Calculated properties

formula, symmetry, theory, remark, density of states within about 0.4 eV of the Fermi level [states/eV per atom]
Ta2PdSe6, No. 12, MS0, -, 0.147
Ag7In6, No. 166, HSE06, doubtful, 0.302